DFT results

| formula | space group | system | functional | 3rd-order/2nd-order force ratio in percent for thermal displacements with classical statistics | percentage contribution of four-phonon processes to the scattering of heat-carrying phonons | wave-like tunneling share of κL in percent |
|---|---|---|---|---|---|---|
| Ba2CuO2Br | No. 166 | 300 K | r2SCAN+rVV10 | 22 | 13 | 3 |